Task: estimate the HSE06 result for ordered MgGe0.5Si0.5 (space group Amm2).
Answer: density of states within about 0.2 eV of the Fermi energy 0.287 states/eV per atom

Task: estimate the r²SCAN-L result for TiAu4 (space group I4/m) (uniaxial strain ε = -1.5% along [100]).
Answer: density of states within about 0.2 eV of the Fermi energy 0.713 states/eV per atom, strain energy E_s 0.898 meV atom⁻¹ and uniaxial stress (tension positive) -1.100 GPa

Task: estimate the r2SCAN result for TiAl3-type Pd3In (space group I4/mmm) (+2% biaxial strain in the (110) plane).
Answer: density of states within about 0.2 eV of the Fermi energy 0.393 states/eV per atom, average electron speed at the Fermi level 6.819 10⁵ m/s, strain energy E_s 8.131 meV atom⁻¹ and ⟨σ_∥⟩ (tension positive) 3.978 GPa

Q: What does LDA give for TaRhIrAl (space group Pmmm)?
A: The density of states within about 0.2 eV of the Fermi energy is 0.729 states/eV per atom and the average electron speed at the Fermi level is 3.980 10⁵ m/s.

Task: estimate the PBEsol result for L12 NbIr3 (uniaxial strain ε = +1% along [110]).
Answer: density of states within about 0.2 eV of the Fermi energy 0.398 states/eV per atom, average electron speed at the Fermi level 6.072 10⁵ m/s, strain energy E_s 2.535 meV atom⁻¹ and uniaxial stress (tension positive) 5.491 GPa

Q: What does LDA give for Bi2SbS (space group R-3m)?
A: The density of states within about 0.2 eV of the Fermi energy is 0.498 states/eV per atom and the average electron speed at the Fermi level is 10.07 10⁵ m/s.

Task: estimate the PBEsol result for In3RhGa2 (space group Immm).
Answer: density of states within about 0.2 eV of the Fermi energy 0.425 states/eV per atom

Q: What does r²SCAN+D3(BJ)-ATM give for B2 VRu (space group Pm-3m) (biaxially strained by +2% in the (110) plane)?
A: The density of states within about 0.2 eV of the Fermi energy is 1.595 states/eV per atom, the average electron speed at the Fermi level is 3.049 10⁵ m/s, the strain energy E_s is 12.67 meV atom⁻¹ and the ⟨σ_∥⟩ (tension positive) is 7.219 GPa.

Task: estimate the revTPSS result for Hf2TiTe6 (space group C2/m).
Answer: density of states within about 0.2 eV of the Fermi energy 0.329 states/eV per atom

Q: What does optB86b-vdW give for ScMg2 (space group Cmcm)?
A: The density of states within about 0.2 eV of the Fermi energy is 0.795 states/eV per atom.

Q: What does r2SCAN give for MoCu2 (space group R-3m)?
A: The density of states within about 0.2 eV of the Fermi energy is 0.613 states/eV per atom, the average electron speed at the Fermi level is 6.143 10⁵ m/s, the unscreened plasma energy averaged over polarisation directions is 7.532 eV, the free-carrier plasma energy in the ab plane is 7.763 eV, the Drude ħω_p (c-axis component) is 7.047 eV and the product of resistivity and electron mean free path, averaged over directions is 6.589 10⁻¹⁶ Ω m².

Q: What does HSE06 give for MoRh2 (space group Cmcm)?
A: The density of states within about 0.2 eV of the Fermi energy is 0.608 states/eV per atom.